Al3PAsSb in P3m1 / DFT (r2SCAN) / formation energy per atom -0.5 eV atom⁻¹
CaYCuSi in F-43m / PET-OMat-S (machine-learned potential) / formation energy per atom -0.4 eV atom⁻¹
ScAgZn2 in Fm-3m / r2SCAN-L / formation energy per atom -0.2 eV atom⁻¹
BaInAl in I4/mmm / DFT (r2SCAN) / formation energy per atom -0.3 eV atom⁻¹
C3Si in Pmma / r2SCAN+SOC / formation energy per atom 0.4 eV atom⁻¹
SrMg5N2Sb2 in I4/mmm / vdW-DF-cx (remark: doubtful: it includes the strain energy of another functional's geometry) / formation energy per atom -0.8 eV atom⁻¹
RhIn2 in P4/mmm / MS1 / formation energy per atom -0.4 eV atom⁻¹
Zr2MoAu in P4/mmm / MACE-MPA-0 (machine-learned potential) / formation energy per atom -0.3 eV atom⁻¹